Computed values

According to transition-state theory on rev-vdW-DF2//r2SCAN+rVV10, the reaction [C8H17S]* + Mo(CO)6 → [C8H17S]Mo(CO)5* + CO at a full inhibitor layer of 1-octanethiol (bound by OctSH → C8H17S* + ½ H2; 5.6 per nm²), less one molecule per cell, on clean TiN(100) (surface cell area 1.78 nm², p = 10 Pa) (remark: not checked against measurements; from a constrained structure, not a true saddle; the reference layer relaxed to a lower form; with estimated vibrations) has a log10 of the reactive sticking probability at 250 °C of -35.5.
According to transition-state theory on optB88-vdW//r2SCAN+rVV10, the reaction WCl5 → WCl* + Cl* + Cl* + Cl* + Cl* on clean (110) facet of Mo (surface cell area 1.12 nm², p = 10 Pa) (remark: r2SCAN+rVV10 missed its lab check on sticking probabilities; an upper limit; no saddle was found) has a log10 of the reactive sticking probability at 250 °C of 0.0.
According to transition-state theory on ωB97M-V//r2SCAN+rVV10, the reaction [C4H9O3P]H* + Ru(EtCp)(dmpd) → [C4H9O3P]Ru(EtCp)* + Hdmpd (Ru(EtCp)(dmpd) = (2,4-dimethylpentadienyl)(ethylcyclopentadienyl)ruthenium) at a full inhibitor layer of butylphosphonic acid (bound by BuPO3H2 + OH* → PC4H10O3* + H2O; 3.4 per nm²) on amorphous SiO₂ film surface with an areal OH density of 4.1/nm² (surface cell area 1.45 nm², p = 10 Pa) (remark: not checked against measurements; a higher saddle may lie on the way; an unconfirmed saddle; one patch of a glass that a learned potential made; the slab has a lower form; with estimated vibrations) has a log10 of the reactive sticking probability at 250 °C of -12.0.